{"formula": "BiMnS2Br", "sg": "C2/m", "case": "neutral Mn vacancy (next to 4 Br and 2 S), periodic cell with 30 atoms", "xc": "r2SCAN meta-GGA", "remark": "not the ground state", "net spin moment of the cell [μB]": 23, "largest spin moment on one atom [μB]": 4.426}
{"formula": "BaO2", "sg": "Cmce", "case": "neutral Ba vacancy (site 2 of 2), periodic cell with 24 atoms", "xc": "AM05", "net spin moment of the cell [μB]": 1.999, "largest spin moment on one atom [μB]": 0.210}
{"formula": "PbIn2Br6", "sg": "R3", "case": "substitutional Zn impurity at the In site (site 1 of 2), on 1 of 8 sublattice sites", "xc": "GGA-PBEsol", "net spin moment of the cell [μB]": 1, "largest spin moment on one atom [μB]": 0.119}
{"formula": "BiAlCa2O6", "sg": "P21/c", "case": "substitutional Mo impurity at the Bi site, on 1 of 4 sublattice sites", "xc": "GGA-PBEsol", "remark": "doubtful", "net spin moment of the cell [μB]": 0.181, "largest spin moment on one atom [μB]": 0.012}
{"formula": "MoCaSr2N4", "sg": "Pmn21", "case": "neutral Sr vacancy, periodic cell with 32 atoms", "xc": "r2SCAN+rVV10", "net spin moment of the cell [μB]": 2, "largest spin moment on one atom [μB]": 0.403}
{"formula": "ZnSiO3", "sg": "Ibam", "case": "Fe substituting for Si, 1 in 8", "xc": "r2SCAN meta-GGA", "net spin moment of the cell [μB]": 4, "largest spin moment on one atom [μB]": 3.161}
{"formula": "alpha-cristobalite SiO2", "sg": "P41212", "case": "substitutional Zn impurity at the Si site, on 1 of 8 sublattice sites", "xc": "r2SCAN-L", "net spin moment of the cell [μB]": 2, "largest spin moment on one atom [μB]": 0.429}
{"formula": "NiCa4O6", "sg": "R-3c", "case": "substitutional Sc impurity at the Ca site (8-fold site), 12.5% Sc doping", "xc": "WC", "net spin moment of the cell [μB]": 1, "largest spin moment on one atom [μB]": 0.701}
{"formula": "InGaZnO4", "sg": "R3m", "case": "Rh substituting for Zn, 1 in 7", "xc": "DFT-LDA", "remark": "doubtful: the moment doesn't fit the electron count, so bands are partly filled on this k-mesh", "net spin moment of the cell [μB]": 1.223, "largest spin moment on one atom [μB]": 0.905}
{"formula": "LiMnO2", "sg": "Fddd", "case": "Ag substituting for Li, 1 in 8", "xc": "GGA-PBEsol", "net spin moment of the cell [μB]": 0.000, "largest spin moment on one atom [μB]": 3.217}
{"formula": "GdCsS2", "sg": "P63/mmc", "case": "neutral Cs vacancy, periodic cell with 32 atoms", "xc": "r2SCAN meta-GGA", "net spin moment of the cell [μB]": 55, "largest spin moment on one atom [μB]": 7.000}
{"formula": "CoSb2-type IrN2", "case": "substitutional Cr impurity at the Ir site, on 1 of 16 sublattice sites", "xc": "vdW-DF", "remark": "doubtful: the moment doesn't fit the electron count, so bands are partly filled on this k-mesh", "net spin moment of the cell [μB]": 2.703, "largest spin moment on one atom [μB]": 2.374}
{"formula": "ordered CdSe0.625Te0.375", "sg": "P3m1", "case": "neutral Cd vacancy (site 2 of 8), periodic cell with 48 atoms", "xc": "WC", "remark": "doubtful", "net spin moment of the cell [μB]": 0.396, "largest spin moment on one atom [μB]": 0.095}
{"formula": "AlFeF6", "sg": "R-3", "case": "neutral Al vacancy, periodic cell with 32 atoms", "xc": "vdW-DF-C09", "net spin moment of the cell [μB]": 17, "largest spin moment on one atom [μB]": 4.158}
{"formula": "B4P3Sb", "sg": "Amm2", "case": "neutral Sb self-interstitial, periodic cell with 64 atoms", "xc": "r2SCAN+rVV10", "remark": "doubtful: the moment doesn't fit the electron count, so bands are partly filled on this k-mesh", "net spin moment of the cell [μB]": 0.750, "largest spin moment on one atom [μB]": 0.124}
{"formula": "trirutile-type Bi2MgO6", "case": "substitutional Ir impurity at the Bi site, on 1 of 8 sublattice sites", "xc": "r2SCAN+rVV10", "net spin moment of the cell [μB]": 1.926, "largest spin moment on one atom [μB]": 0.878}